Calculated properties

DFT (r2SCAN) run on GdMoN3 (C2/c), (100) surface finished: surface energy γ = 1.50 J m⁻²
r2SCAN+U run on Ca2FeTaO6 (P21/c), (11-2) surface finished: surface energy γ = 1.36 J m⁻²
DFT (r2SCAN) run on ZnReSiO2N2(101) slab (P-4m2) (remark: may be polar) finished: surface energy γ = 1.82 J m⁻²
DFT (r2SCAN) run on MnCd5In(02-1) slab (P1) finished: surface energy γ = 0.46 J m⁻²
DFT (r2SCAN) run on CoNiSi2 (R3), (11-20) surface, no spin finished: surface energy γ = 1.53 J m⁻²
r2SCAN+rVV10 run on NiIn8Se7(10-14) slab (R3m), treated as non-magnetic (remark: perhaps lowered by a distortion) finished: surface energy γ = 0.50 J m⁻²
r2SCAN+U+rVV10 run on Ti2VO6(110) slab (P4_2/mnm) finished: surface energy γ = 1.02 J m⁻²
r2SCAN+rVV10 run on Li3BiZn2O6(0001) slab (P3_112) finished: surface energy γ = 1.11 J m⁻²
DFT (r2SCAN) run on Co3GeSi2(10-10) slab (P6/mmm), treated as non-magnetic finished: surface energy γ = 1.92 J m⁻²
DFT (r2SCAN) run on CsCuZrS3(110) slab (Cmcm) finished: surface energy γ = 0.48 J m⁻²
r2SCAN+rVV10 run on Cs6Pb5InBr18(10-1) slab (P-1) (remark: perhaps lowered by a distortion) finished: surface energy γ = 0.26 J m⁻²
DFT (r2SCAN) run on Y-124 (Y124), (151) face finished: surface energy γ = 0.96 J m⁻²
DFT (r2SCAN) run on Cu15CdZnB15S32(011) slab (P1) finished: surface energy γ = 0.37 J m⁻²
r2SCAN+rVV10 run on Ca4P2O(112) slab (I-42d) (remark: may be polar) finished: surface energy γ = 0.67 J m⁻²
DFT (r2SCAN) run on Y3Si2 (R-3), (10-11) surface finished: surface energy γ = 1.14 J m⁻²
DFT (r2SCAN) run on CaAs2O6(11-22) slab (P-31m) finished: surface energy γ = 0.95 J m⁻²